Calculated properties

| Formula | System | Functional | Remark | Result |
|---|---|---|---|---|
| initially bare Ge(100), with buckled dimers (p(2×2)), then modified (added F: 6.3 per nm²) | recoil ejection of F from the surface, kick along the outward normal to the F atom, which has 1 F-Ge bond to the surface and is outermost, 1.28 nm² cell at 0 K | r²SCAN molecular dynamics | not checked against measurements | outward kinetic energy of escaped fluorine (estimated, 5.165 eV recoil) 0.09 eV; outward kinetic energy of escaped fluorine (estimated, 6.809 eV recoil) 1.93 eV |
| reconstructed amorphous InGaZnO₄ with OH, plus 5.2 HF per nm² | recoil ejection of F from the surface, primary knock-on atom F, 0.69 Å deeper than the outermost atom, 1 F–Zn bond to the slab, directed along the normal toward vacuum, 1.16 nm² cell, 0 K | r²SCAN molecular dynamics | not checked against measurements; a learned potential made the glass | outward kinetic energy of escaped fluorine (estimated, 8.783 eV recoil) 2.63 eV |